Computed values

[r2SCAN meta-GGA] rhombohedral Tl2BaTe2O8 [R-3m]: formation energy = -1.34 eV/atom
[r2SCAN+U] rhombohedral Rb14Fe17O32 [R32]: formation energy = -1.75 eV/atom
[r2SCAN+rVV10] triclinic Ru2SO6 [P1]: formation energy = -1.16 eV/atom
[r2SCAN meta-GGA] hexagonal NaZnBi6 [P6/mmm]: formation energy = 0.07 eV/atom
[r2SCAN meta-GGA] orthorhombic Ti4Ru3Cu3 [Pmma]: formation energy = -0.49 eV/atom
[r2SCAN meta-GGA] tetragonal zinc titanium nitride (ZnTiN2) [I-42d]: formation energy = -1.05 eV/atom
[r2SCAN meta-GGA] tetragonal Ti2VCN2 [I4/mmm], spin polarization neglected: formation energy = -1.46 eV/atom
[r2SCAN+rVV10] tetragonal KNaTiF6 [P4/nmm]: formation energy = -3.52 eV/atom
[r2SCAN+rVV10] tetragonal Bi3NbO5 [I4mm]: formation energy = -1.62 eV/atom
[r2SCAN meta-GGA] monoclinic ScSe2 [C2/m]: formation energy = -1.58 eV/atom
[r2SCAN meta-GGA] triclinic LiLa3HfTiO9 [P-1]: formation energy = -3.57 eV/atom
[r2SCAN meta-GGA] FeCo2Pd2Pt [Amm2]: formation energy = -0.10 eV/atom